* Ca₃IrAl₃Si₂, (10-10) thin film, around 12 Å in thickness, indices relative to the ordered structure's axes: PBEsol work function φ 3.0 eV
* Ca₂CdO₃ (Immm), (001) surface, 20.0 Å slab: r2SCAN surface energy γ 1.6 J m-2
* Ag₁₅HgAl₈ (C2/m): PBEsol D(E) averaged from about 0.4 eV below to about 0.4 eV above EF 0.256 states/eV per atom
* K2NaTlI4 (P2/m), S substituting for I (next to 3 K, 2 Na and 1 Tl), 1 in 16: PBEsol theoretical largest eigenvalue gap in the neighborhood of the Fermi level 2.542 eV, theoretical energy gap between occupied and unoccupied states 0.263 eV
* Sn₂Si₆C₇Ge (Cm), neutral vacancy on the C sublattice (site 4 of 7), 32 atoms/cell: r2SCAN D(E) averaged from about 0.4 eV below to about 0.4 eV above EF 0.116 states/eV per atom
* Ba₂CuO₃ (Immm), Hf dopant on a Ba site, site fraction 1/10: PBEsol (remark: doubtful: two programs disagree under PBEsol) substitution energy -2.1 eV
* skutterudite RhP₃, neutral Ar at an interstitial site, 32 atoms/cell: TASK D(E) averaged from about 0.4 eV below to about 0.4 eV above EF 0.105 states/eV per atom
* BaZrAs2O8 (P-3), Bi substituting for As, 1 in 6: DD-r2SCANH (remark: doubtful) theoretical largest eigenvalue gap in the neighborhood of the Fermi level 5.276 eV
* orthorhombic MnAl₆, Au dopant on a Mn site, site fraction 1/4: r2SCAN substitution energy 0.7 eV
* Fe₁₄CoNi (I4/mmm): rSCAN D(E) averaged from about 0.4 eV below to about 0.4 eV above EF 0.580 states/eV per atom, spin polarization P close to the Fermi level -48.83 %, maximum spin magnetic moment on a single atom 2.762 Bohr magnetons
* CsInBr₃ (Fm-3m), (110) surface, 8.0 Å slab: HISS (remark: doubtful: it includes the strain energy of another functional's geometry) surface energy γ 0.1 J m-2
* NpCu2Ge2 (I4/mmm), (100) surface, 8.0 Å film: EV93 work function φ 3.5 eV